First-principles data

## (100)-oriented ordered Ga0.5Al0.5P surface in P-4m2, 5.8-Å-thick slab
SevenNet-0 (machine-learned potential) results
surface energy: 0.78 J/m2

## Sn6V6Y in P6/mmm
r2SCAN results
volume: 18.5 Å³/atom

## (11-20)-oriented BInNSb surface in P3m1, 5.4-Å-thick slab
rev-vdW-DF2 results
surface energy: 0.47 J/m2

## TaNb3Ru4, (010) film, about 12 Å thick (on the ordered crystal's own axes)
PBEsol results
density of states within about 0.2 eV of the Fermi level: 0.872 states/eV per atom

## Br6CaRb2Zn in Fm-3m
PET-MAD-S 1.6 (machine-learned potential) results
volume: 32.4 Å³/atom

## Bi7Sb in R-3m, widely separated impurity pair
r2SCAN results
shortest distance between the two Sb atoms: 5.438 Å

## (110)-oriented MgAgAs-type AuPbY surface, 11.9-Å-thick slab
r2SCAN results
remark: doubtful: it includes the strain energy of another functional's geometry
surface energy: 1.14 J/m2

## FeB (iron monoboride) in Pnma, (001)-oriented surface, 4.0-Å-thick slab
PBEsol results
net magnetic moment: 0.98 μB/atom

## C49 zirconium disilicide
r2SCAN+rVV10 results
density of states within about 0.2 eV of the Fermi level: 0.197 states/eV per atom

## (11-20)-oriented As4CdIn4S surface in R3m, 8.7-Å-thick slab
PBE results
mean distance to the nearest neighbour: 2.608 Å
distance between the film's outermost nuclei: 7.204 Å
shortest distance between two atoms: 2.470 Å

## tetrataenite (FeNi), (101)-oriented surface, 4.1-Å-thick slab
PBE results
density of states within about 0.2 eV of the Fermi level: 1.150 states/eV per atom
spin polarisation near the Fermi level: -70.29 %
largest spin moment on one atom: 2.757 μB

## Sn (tin), (111)-oriented film, thickness ≈ 8 Å
LDA results
work function: 3.90 eV